DFT results

rev-vdW-DF2//r2SCAN+rVV10 gives the reaction O-Si(nPr)Cl2* + H2O → O-Si(nPr)Cl(OH)* + HCl (co-reactant's ligand exchange; following O-H* + Si(nPr)Cl3 → O-Si(nPr)Cl2* + HCl; the grafted Si is bonded to one O of the surface) on amorphous SiO2 with 4.1 OH groups per square nanometer (surface supercell of 1.45 nm²) (remark: not checked against measurements; one patch of a glass that a learned potential made) a precursor-state adsorption energy before reaction (negative = bound) of -0.50 eV, a reaction energy after desorption of the gaseous product, relative to the separated reactants of -0.16 eV, a reaction energy from separated reactants to adsorbed products, before desorption of -0.38 eV and a desorption energy of the gaseous product of 0.22 eV. HSE06-D3(BJ)//r2SCAN+rVV10 with a CCSD(T) cluster correction predicts that the etch step (*Si)2(*SiH)SiF + H2O2(g) → (*Si)2SiF(OH) + *SiH(OH) (H2O2 breaking the Si-Si dimer bond) on Si(100)-(2×1), with one H on each dimer atom (1.18 nm² cell) (remark: not checked against measurements) has an adsorption energy of the unreacted molecule (negative = exothermic) of -0.28 eV. HSE06-D3(BJ)//r2SCAN+rVV10 gives the reaction SiH4(g) → SiH3* + H* (dissociative adsorption) at neighbouring atoms of two dimers in one row (bare Ge and bare Ge) on clean Si(001) 2×1 (surface supercell of 2.36 nm²) (remark: not checked against measurements) a precursor-state adsorption energy before reaction (negative = bound) of -0.49 eV. r2SCAN+rVV10 gives the reaction O-H* + BCl3 → O-BCl2* + HCl (first ligand exchange) on Ge(100)-(2×1) with OH-Ge-Ge-H dimers, all oriented the same way along the row (surface supercell of 1.28 nm²) (remark: not checked against measurements) a precursor-state adsorption energy before reaction (negative = bound) of -1.45 eV, a reaction energy after desorption of the gaseous product, relative to the separated reactants of -0.78 eV, a reaction energy from separated reactants to adsorbed products, before desorption of -1.04 eV and a desorption energy of the gaseous product of 0.26 eV. HSE06-D3(BJ)//r2SCAN+rVV10 predicts that the reaction O-H* + Zr(NMe2)4 → O-Zr(NMe2)3* + HNMe2 (first ligand exchange) on hydroxylated monoclinic HfO2(-111) with 2.3 terminal and 2.3 bridging OH/nm² (surface supercell of 1.31 nm²) (remark: not checked against measurements) has a precursor-state adsorption energy before reaction (negative = bound) of -3.23 eV, a reaction energy after desorption of the gaseous product, relative to the separated reactants of -3.72 eV and a reaction energy from separated reactants to adsorbed products, before desorption of -3.55 eV.